Within HISS, monoclinic In$_5$Al$_2$GaN$_8$ [#8] is found to have a mixing energy relative to In$_5$Al$_3$N$_8$ and In$_5$Ga$_3$N$_8$ in the Cm structure of 0.501 meV atom⁻¹.